Ni₂HfSi₂ in I4/mmm, #139 by r²SCAN+rVV10 => volume 13.2 Å^3/atom
Sr2CaBN3 in P4/mmm by DFT (r2SCAN) => unit-cell parameter a 3.722 angstrom, c 8.396 angstrom, mass density 3.829 g/cm^3, mean nearest-neighbour distance 1.979 angstrom
tin(II) oxide (SnO) in P2₁3, #198 by hybrid DFT (HSE06) => calculated band gap Eg 2.89 eV; vs experiment: SnO (P4/nmm): band gap 0.7 eV
NbTa₂Ti₃C₆ in P3̄m1, #164 by hybrid DFT (HSE06) (remark: doubtful: it includes the strain energy of another functional's geometry) => formation enthalpy -0.92 eV atom⁻¹
HfZrIr2As2 in P-4m2 by PET-OMat-S (machine-learned potential) => C44 69.46 GPa, νH 0.344, vL (polycrystal) 4.630 km s⁻¹, transverse elastic wave velocity in the polycrystal 2.256 km s⁻¹, Debye temperature from elastic constants 281.0 K
Mo₃Ta₂Nb in Amm2, #38 by DFT-PBEsol => volume 16.3 Å^3/atom
V₃Se in Pm3̄n, #223, at the lattice parameters of Nb₃Se by PBEsol+DMFT => max. long-lived d moment (PM state) 0.379 μ_B, largest instantaneous d-shell magnetic moment 2.061 μ_B, quasiparticle mass enhancement 1/Z 1.465
ordered Al₁.₅Ga₀.₅CO in Fmm2, #42 by AM05 => volume 11.4 Å^3/atom
ZnNi₂TiLa in I4̄m2, #119 by DFT (r2SCAN) => volume 17.3 Å^3/atom
SnAlTe₃ in P3̄1m, #162 by r²SCAN+rVV10 => calculated band gap Eg 0.78 eV
Pb₂BaO₃ in C2/c, #15 by MACE-MPA-0 (machine-learned potential) => formation enthalpy -1.75 eV atom⁻¹
CaNa₂GeCl₆ in R3, #146, under 0.5 GPa by MACE-MPA-0 (machine-learned potential) => volume 26.2 Å^3/atom
SnOsNbLi in F4̄3m, #216 by hybrid DFT (HSE06) => unit-cell parameter a 6.301 angstrom, mass density 10.86 g/cm^3, mean nearest-neighbour distance 2.728 angstrom, average bond length from Os to its 8 closest atoms 2.728 angstrom
MgCdHg2S4 in P3m1 by r²SCAN-L => electron band mass 0.10 m0
ordered CoGa₀.₅Al₀.₅ in Fm3̄m, #225 by SCAN => volume 11.2 Å^3/atom
ordered Sn₀.₇₅Ge₀.₂₅O₂ in P4̄m2, #115, (110) in-plane biaxial strain of +2% by DFT-PBEsol => volume 13.2 Å^3/atom